First-principles data

[HSE06] CdTe (cadmium telluride), zirconium-for-cadmium substitution (remark: a further charge may be stable): most positive stable charge = 2 e, lowest stable net charge = 0.00 e
[rev-vdW-DF2] the reaction SiHCl3* → SiHCl2* + Cl* on Si-terminated Mo3Si(110) precovered with 14.8 F per nm², 1.35 nm² cell (remark: this method missed its lab check on clean surfaces' barriers; the surface itself rearranges; the layer rearranges into a lower form than its reference; the layer has a lower arrangement that the search missed; the barrier may be too high, as the path starts above the reactants' lowest state; counts from the reactant's rearranged layer; the top may be too high, as its layer is in a higher form than the reactant's; may include a further rebuilding of the surface; a lower path may have been missed): forward barrier Ea,fwd, referenced to the adsorbed reactant = 3.47 eV